Computed values

We ran r²SCAN+rVV10 on the reaction O-Co(C5H5)* + H2S → O-Co(SH)* + CpH (co-reactant's ligand exchange; following O-H* + CoCp2 → O-Co(C5H5)* + CpH; the grafted Co is bonded to one O and one OH of the surface) on α-cristobalite SiO2(101) with 4.9 Q3 silanols (single Si-OH) per nm² (cell cross-section 1.63 nm² parallel to the surface) (remark: this method missed its lab check on barriers; a higher saddle may lie on the way; a spin crossing wasn't calculated; the reference surface isn't in its lowest form) and found that its activation energy from the adsorbed state is 0.62 eV, its reverse reaction barrier relative to the adsorbed product state is 0.43 eV and its overall activation energy, largest rise from any state to a later one, with desorption included is 1.23 eV. When the etch step (*Ge)2(*GeI)GeI + HI(g) → (*Ge)2GeI2 + *GeHI (HI breaking the Ge-Ge dimer bond) on I/Ge(100)-(2×1) with I-Ge-Ge-I dimers (computational cell spanning 1.28 nm² in the surface plane) is calculated with HSE06-D3(BJ)//r²SCAN+rVV10 (remark: r2SCAN+rVV10 missed its lab check on barriers), the activation energy from the adsorbed state is 2.32 eV, the saddle-point energy relative to the separated-reactant asymptote is 2.03 eV, the ΔE‡_rev is 1.21 eV and the overall forward barrier (maximum energy rise between any two states in reaction order) is 2.32 eV. When the etch step H2O2(g) → H2O (near the surface, with no covalent bond to it) + O (on the site's own Si and its neighbour Si), with the surface's Si-Si parted (the first reaction of H2O2 near the Si-Si back bond of (*Si)(*SiH)SiF2; once the site has reacted with 1 HF) on Si(110):H (1 H per top Si) (computational cell spanning 1.25 nm² in the surface plane) is calculated with RPBE//r²SCAN+rVV10 (remark: r2SCAN+rVV10 missed its lab check on barriers; another bond may react more easily), the activation energy from the adsorbed state is 0.43 eV, the saddle-point energy relative to the separated-reactant asymptote is 0.44 eV and the ΔE‡_rev is 5.10 eV. We ran rev-vdW-DF2//r²SCAN+rVV10 on the etch step (*N)2(*NH)Si(SH) + HF(g) → (*N)2(*NH)SiF + H2S(g) (HF replacing SH) on NH2/NH-terminated β-Si3N4(0001) (6.0 NH2/nm², 6.0 NH/nm²) (computational cell spanning 1.50 nm² in the surface plane) (remark: r2SCAN+rVV10 missed its lab check on barriers) and found that its activation energy from the adsorbed state is 1.93 eV.